DFT results

wurtzite zinc monoxide (P63mc, No. 186), N_O-Zn_i complex, charge +2, spin 1/2, about C1 symmetry, nucleus: Zn with 3 O at 1.91 to 2.00 Å and 1 N at 2.20 Å, 2.2 Å from the atom with the most spin
functional: PBEsol on HSE06 geometries
remark: the isotropic part lacks core polarization
isotropic ⁶⁷Zn hyperfine coupling a: -11.4 MHz
axial ⁶⁷Zn hyperfine coupling b (A∥ = a + 2b): 2.86 MHz

elemental silicon-I, Ga_Si-Zn_Si complex, charge 0, spin 1/2, about Cs symmetry, nucleus: Zn with 3 Si at 2.32 to 2.40 Å, part of the defect, 2.39 Å from the atom with the most spin
functional: DD-PBE0 on HSE06 geometries
remark: probably depends on the cell's size; the isotropic part lacks core polarization
isotropic ⁶⁷Zn hyperfine coupling a: -12.4 MHz
axial ⁶⁷Zn hyperfine coupling b (A∥ = a + 2b): 7.37 MHz

monoclinic indium gallium zinc oxide (P2/m, No. 10), V_In-H_i complex, Ga and Zn ordered in rows, charge -1, spin 1/2, on the In site with 6 O at a mean 2.19 Å, about Cs symmetry, nucleus: Zn with 5 O at 1.97 to 2.20 Å, 2.02 Å from the atom with the most spin
functional: r2SCAN on HSE06 geometries
remark: the isotropic part lacks core polarization
isotropic ⁶⁷Zn hyperfine coupling a: -27.0 MHz
axial ⁶⁷Zn hyperfine coupling b (A∥ = a + 2b): 4.22 MHz

sinoite (disilicon dinitride oxide), Zn_Si, charge +1, spin 3/2, about C1 symmetry, nucleus: Zn with 1 O at 1.81 Å and 3 N at 1.92 to 1.97 Å, part of the defect, 1.97 Å from the atom with the most spin
functional: DFT-HSE06
remark: not fully relaxed; the isotropic part lacks core polarization
isotropic ⁶⁷Zn hyperfine coupling a: -19.4 MHz
axial ⁶⁷Zn hyperfine coupling b (A∥ = a + 2b): 1.65 MHz